First-principles data

With RPBE, we obtain for Re_6 cluster on the clean ZrN(100) surface (before reaction with the surface) (remark: the same calculation in r2SCAN+rVV10 missed its lab check; the program warned about an electronic state; the flat form isn't level) an energy difference between heaped or upright and flat-lying structures (former minus latter) of -0.83 eV.
With DFT-PBEsol, we obtain for adsorbed Bi cluster of size n = 4 on Ir(111) (before reaction with the surface) (remark: the same calculation in r2SCAN+rVV10 missed its lab check) an energy difference between heaped or upright and flat-lying structures (former minus latter) of 2.94 eV.
With DFT-PBEsol, we obtain for a 2-atom Sn cluster on Ru(0001), with a full layer of H in fcc hollows (unreacted with the surface) (remark: the same calculation in r2SCAN+rVV10 missed its lab check; the heaped form may be barely stable, or a saddle) an energy difference between heaped or upright and flat-lying structures (former minus latter) of 2.70 eV.
With DFT-PBEsol, we obtain for adsorbed Sb cluster of size n = 3 on Rh(111) (before reaction with the surface) (remark: the same calculation in r2SCAN+rVV10 missed its lab check) an energy difference between heaped or upright and flat-lying structures (former minus latter) of 3.15 eV.